Simulation summary

formula, case, theory, remark, C_Q(¹¹⁵In) [MHz], EFG asymmetry parameter η
amorphous InGaZnO4, "In atom (bonded to 5 O; 3.74 Å from the defect) at interstitial H (charge -1; as a hydroxyl; nearest metals Ga at 2.5 Å, Ga at 2.7 Å, In at 2.7 Å, Zn at 2.7 Å and Ga at 2.8 Å)", r2SCAN meta-GGA, "such values missed their lab check, which had only other elements; a learned potential made the glass; it may ionize in a larger cell; metals trap two of the electrons, and in HSE06 such forms are almost never as stable as charge +1; includes a lasting rearrangement of the glass; the sign means little, as η is near 1", 154, 0.99